Within r²SCAN+rVV10, BiMnSe₂ (No. 166) is found to have a magnetic polarization J of 0.47 T and a spin polarisation P(EF) of 68 %.

Within r2SCAN, Ni₅Pt₂Cu (No. 139) is found to have a magnetic polarization J of 0.51 T and a spin polarisation P(EF) of -70 %.